Within DFT-r2SCAN, BaIn2O4 (space group Fd-3m, no. 227) is found to have an energy of formation of -2.10 eV/atom.